| formula | symmetry | case | method | remark | result |
|---|---|---|---|---|---|
| alpha-YSF(100) slab | #129 | 14.9 Å slab | r²SCAN | - | E_surf 0.90 J m-2 |
| orthorhombic Ba2 La1 Ru6 Sb6 | #69 | - | PET-OMAD-S (machine-learned potential) | - | K0 88 GPa |
| cubic Al3 B6 Co20 | #225 | Br incorporated on the B sublattice (Br_{B}), 1/6 substitution | r²SCAN+rVV10 | - | DOS within ~0.4 eV of EF 0.807 states/eV per atom; spin polarization near the Fermi level -53.70 %; largest on-site spin moment 1.625 μ_B |
| monoclinic Br2 I4 Nb1 Rb2 | #12 | - | SG4 | - | DOS within ~0.4 eV of EF 0.773 states/eV per atom |
| tetragonal Ir3 Mg1 Nb2(110) slab | #123 | 6.2 Å slab | optB88-vdW | - | workfunction 4.73 eV |
| CoPtGe4 | R-3m | - | BEEF-vdW | doubtful: it includes the strain energy of another functional's geometry | ΔHf -0.14 eV per atom |
| tetradymite-type Sb2SeTe2 | - | As incorporated on the Sb sublattice (As_{Sb}), 7.14% As-doped | HSE06+D3 | - | a-axis lattice constant 4.161 angstrom; lattice constant c 30.19 angstrom; avg. dopant–NN distance (6 neighbors) 2.896 angstrom; relative change in volume per atom -0.699 % |
| Mg3Cd5Te8 | Pm | neutral Mg vacancy (site 1 of 3), 32-atom cell, from the pure elements | r²SCAN+D3(BJ)-ATM | doubtful: it includes the strain energy of another functional's geometry | formation enthalpy 4.20 eV |
| Hf2MnRh | P4/mmm | Fe substituting for Mn, 1 in 8 | r²SCAN+rVV10 | - | substitution energy E_sub 0.09 eV |
| orthorhombic Al1 Ca2 Ga1 | #63 | neutral Al vacancy (V_{Al}), pure-element reservoirs, 32-atom supercell | PET-OMat-S (machine-learned potential) | - | formation enthalpy 1.25 eV |
| tetragonal Ag1 Au1 Cl6 Cs2 | #139 | - | AM05 | - | effective mass of electrons 0.65 m_0 |
| double perovskite Cs2NaFeCl6 | - | neutral Cl vacancy (V_{Cl}), supercell of 30 atoms | r²SCAN+rVV10 | - | net μ_spin per cell 14 μ_B; largest on-site spin moment 4.018 μ_B |
| monoclinic B3 V1 | #12 | neutral vanadium vacancy (Vac_{V}), supercell of 24 atoms | vdW-DF3-opt1 | - | DOS within ~0.4 eV of EF 0.238 states/eV per atom |
| tetragonal As5 Hf1 La4(100) slab | #79 | 9.4 Å slab | GGA-PBEsol | - | workfunction 3.22 eV |
| LaNiGe3 | I4mm | (100) surface, 8.7 Å film | rMGGAC | - | workfunction 3.75 eV |
| Ca6Sn2O | Fm-3m | - | SevenNet-l3i5+D3(BJ) (machine-learned potential) | without LO-TO splitting | highest optical phonon frequency at Γ 274 cm-1 |
| tetragonal Ag1 Pt9 V2 | #123 | Ni incorporated on the Pt sublattice (Ni_{Pt}) (site 1 of 4), 1/18 substitution | r²SCAN+rVV10 | - | DOS within ~0.4 eV of EF 0.857 states/eV per atom; spin polarization near the Fermi level 19.38 %; largest on-site spin moment 1.296 μ_B |
| tetragonal In2 Ni1 Sc3 | #123 | - | GGA-PBEsol | doubtful | largest on-site spin moment 0.249 μ_B |
| trigonal As1 Ba1 Tl1(11-20) slab | #156 | 11.5 Å slab | r²SCAN+D4 | - | ionization potential (IP) 3.50 eV |
| NbMoAlC | P63mc | neutral Al-on-Nb antisite, 32-atom cell | PBEsol+DMFT | - | max. long-lived d moment (PM state) 0.109 μ_B; maximum short-time (τ = 0) d-shell moment 1.748 μ_B |
| monoclinic C1 N2 O3 Ti6(100) slab | #12 | 12.8 Å slab | HSE | doubtful: it includes the strain energy of another functional's geometry | E_surf 1.45 J m-2 |
| trigonal Ba1 Cu2 Se2(11-20) slab | #164 | 4.2 Å slab | PBEsol+D3 | - | ionization potential (IP) 3.41 eV |
| Ca2Mg5Y | I4/mmm | (100) surface, 10.7 Å film | HSE | doubtful: it includes the strain energy of another functional's geometry | E_surf 0.70 J m-2 |
| orthorhombic Bi1 Pt1 Se1 | #31 | - | BEEF-vdW | - | average volume per atom 25.1 Å3/atom |
| Tl2Cu2ZrS4 | C2/m | (010) surface, 3.7 Å film | r²SCAN+SOC | doubtful: it includes the strain energy of another functional's geometry | E_surf 0.36 J m-2 |
| monoclinic Al1 Au2 Sr2 | #12 | - | GGA-PBEsol | - | DOS within ~0.4 eV of EF 0.633 states/eV per atom |
| rhombohedral In3 Te4 | #166 | Cl incorporated on the Te sublattice (Cl_{Te}) (3-fold site), 1/16 substitution | r²SCAN+D3(BJ) | doubtful | substitution energy E_sub -1.14 eV |
| tetragonal Ca1 Co1 Si1(100) slab | #129 | 5.8 Å slab | HSE | - | workfunction 2.82 eV |
| monoclinic Nb2 S10 Sn3 | #12 | isolated sheet, 2-layer | PET-MAD-S 1.6+D3(BJ) (machine-learned potential) | - | energy of cleavage 0.36 J m-2 |
| monoclinic S4 Se4 Sn3 Ta1 | #10 | - | optB88-vdW | - | DOS within ~0.4 eV of EF 0.176 states/eV per atom |
| orthorhombic Al1 Ga2 In1 P4 | #25 | Pb incorporated on the In sublattice (Pb_{In}), 1/4 substitution | HSE | - | calculated widest band gap in the vicinity of the Fermi level 1.031 eV; calculated E_LUMO − E_HOMO 0.000 eV |
| UCuSb2 | P4/nmm | (101) surface, 3.9 Å film | DFT-LDA | - | net magnetization 0.66 μB per atom |